According to optB88-vdW on rev-vdW-DF2 geometries, an ordered monolayer of the thiol C12H10S (R-SH → RS* + ½ H2, R = biphenyl-4-yl) on bare Al(111) surface (molecules packed at 3.63 per nm², 1 to a cell) (remark: not checked against measurements; noisy by about 0.05 eV) has a Φ_bare of 4.22 eV. At the r²SCAN+rVV10 on rev-vdW-DF2 geometries level, an ordered monolayer of the thiol C18H38S (R-SH → RS* + ½ H2, R = octadecyl) on bare Cu(110) surface (molecules packed at 3.72 per nm², 1 to a cell) (remark: not checked against measurements) shows a Φ_bare of 4.55 eV. According to optB88-vdW on rev-vdW-DF2 geometries, an ordered monolayer of the phosphonic acid C11H26NO3P (R-PO(OH)2 → RPO3H* + ½ H2, R = 11-aminoundecyl) on bare Ta(110) surface (molecules packed at 5.21 per nm², 2 to a cell) (remark: not checked against measurements; noisy by about 0.05 eV) has a Φ_bare of 4.99 eV. According to optB88-vdW on rev-vdW-DF2 geometries, an ordered monolayer of the alkyne C14H26 (R-C≡CH → RCC* + ½ H2, R = dodecyl) on bare Rh(111) surface (molecules packed at 4.02 per nm², 1 to a cell) (remark: not checked against measurements; noisy by about 0.05 eV) has a Φ_bare of 5.46 eV. According to r²SCAN+rVV10 on rev-vdW-DF2 geometries, an ordered monolayer of the thiol C4H10S (R-SH → RS* + ½ H2, R = butyl) on clean θ-TaN(0001) slab terminated in Ta (molecules packed at 3.84 per nm², 2 to a cell) (remark: not checked against measurements) has a Φ_bare of 5.24 eV.